DFT results

At the r²SCAN+rVV10 level, Sr$_{4}$MgTe$_{5}$ (R-3m) shows a shear elastic modulus of 22 GPa and a Young's modulus of elasticity of 56 GPa.
According to r2SCAN, Ba2TiO4 (I4/mmm) has a shear elastic modulus of 58 GPa and a Young's modulus of elasticity of 148 GPa.
According to r2SCAN, CaSc$_{2}$O (P4/nmm) has a shear elastic modulus of 43 GPa and a Young's modulus of elasticity of 108 GPa.
At the r²SCAN+U+rVV10 level, Cu$_{5}$CdSi$_{8}$O$_{20}$(OH)$_{4}$ (P-1) shows a shear elastic modulus of 28 GPa and a Young's modulus of elasticity of 75 GPa.